| crystal | system | functional | remark | ⁶⁹Ga isotropic hyperfine coupling [MHz] | axial hyperfine coupling constant b of ⁶⁹Ga (with A∥ = a + 2b) [MHz] |
|---|---|---|---|---|---|
| GaN | vacancy–boron defect pair (VGa–BGa), charge 0, spin 3/2, about C1 symmetry, nucleus: Ga with 4 N at 1.92 to 2.00 Å, 2.0 Å from the atom with the most spin | r2SCAN on HSE06 geometries | the isotropic part lacks core polarization; in a test radical the isotropic part was over 25% off the all-electron value | -33.0 | 1.04 |